| Formula | Symmetry | System | Theory | Remark | Energy of formation [eV per atom] |
|---|---|---|---|---|---|
| Sr4ZnHg3O8 | R-3m | - | PBEsol | - | -1.8 |
| Bi5SbSe2Te7 | Cm | sheet, 1 layer | PET-OMat-S+D3(BJ) (machine-learned potential) | - | -0.2 |
| Ge2Mo2Si8W3 | C2/m, no. 12 | - | PBEsol | - | -0.4 |
| Sr2HfPbO6 (strontium hafnium lead oxide) | P2_1/c, no. 14 | - | vdW-DF-C09 | doubtful: it includes the strain energy of another functional's geometry | -2.8 |
| TaNi2Te3 (tantalum nickel telluride) | P2_1/m, no. 11 | sheet, 1 layer | rVV10 | - | -0.2 |
| NiAgCu2 intermetallic | I4/mmm, no. 139 | - | r²SCAN+rVV10 | - | 0.2 |
| KLiS (potassium lithium sulfide) | P6_3/mmc, no. 194 | - | r²SCAN | - | -1.4 |
| Ti4CoCu3 | I4mm | - | r²SCAN+rVV10 | - | -0.1 |
| LiRuO3 | R-3c | - | HSE06 | doubtful: it includes the strain energy of another functional's geometry | -1.1 |
| Sc2Ni2Si (scandium nickel silicide) | Immm, no. 71 | - | SOGGA | doubtful: it includes the strain energy of another functional's geometry | -0.8 |
| SnHgS2 (tin mercury sulfide) | P-3m1, no. 164 | - | AM05 | doubtful: it includes the strain energy of another functional's geometry | -0.2 |
| Ir3Rh3TiAl | Fmmm | - | vdW-DF3-opt1 | doubtful: it includes the strain energy of another functional's geometry | -0.6 |